Simulation summary

1. boron monoarsenide (F-43m, #216), Ge substituting for B at the As core of a 90° Shockley partial, Burgers vector 1/6⟨112⟩, line along ⟨110⟩, glide plane (111), core structure: glide set, with the double-period reconstruction, one defect per 13.5 Å of line: r2SCAN meta-GGA shortest interatomic distance to Ge at the core in charge state -1 2.31 Å, Löwdin charge on Ge at the dislocation core in charge state -1 0.17 e, core-centre distance of the minimum-energy site, charge -1 0.3 Å, percentage excess in Voronoi volume, in the pristine core, at its preferred site in charge state -1 1.9 %
2. aluminium antimonide (F-43m, #216), Ge substituting for Al at the Sb core of a 30° Shockley partial, Burgers vector 1/6⟨112⟩, line along ⟨110⟩, glide plane (111), core structure: glide set, with its core atoms paired along the line, one defect per 17.5 Å of line: r2SCAN meta-GGA distance between germanium and its closest atom in the bulk, charge +1 2.68 Å, Löwdin charge of Ge in the bulk, charge state +1 -0.04 e